Simulation summary

When Mn2Si13C11N4 (Cmc2_1) is calculated with r2SCAN, the shear modulus of elasticity is 154 GPa and the Young's modulus of elasticity is 374 GPa.
We ran PBEsol on Ba2La2Ga9Al3Th2N18 (P1) and found that its shear modulus of elasticity is 56 GPa and its Young's modulus of elasticity is 149 GPa.
We ran r2SCAN on Zn2BeO3 (Cmc2_1) and found that its shear modulus of elasticity is 69 GPa and its Young's modulus of elasticity is 183 GPa.
When MnAlSi (P4/mmm) is calculated with r2SCAN+rVV10, the shear modulus of elasticity is 155 GPa and the Young's modulus of elasticity is 367 GPa.
When TlLaSe2 (R-3m) is calculated with r2SCAN+rVV10, the shear modulus of elasticity is 21 GPa and the Young's modulus of elasticity is 55 GPa.
We ran r2SCAN on KBa2V4Si2N11 (P4bm) and found that its shear modulus of elasticity is 60 GPa and its Young's modulus of elasticity is 151 GPa.
When Ba6IrPtBi (P312) is calculated with r2SCAN+rVV10, the shear modulus of elasticity is 3 GPa and the Young's modulus of elasticity is 9 GPa.
We ran r2SCAN on Tb2Ni6ZnAl8Si (Cmmm) and found that its shear modulus of elasticity is 84 GPa and its Young's modulus of elasticity is 207 GPa.